Calculated properties

Bi2Te (P-3m1), Mn substituting for Bi (site 2 of 3), 1 in 24
functional: SOGGA
remark: doubtful: it includes the strain energy of another functional's geometry
substitutional energy: 0.6 eV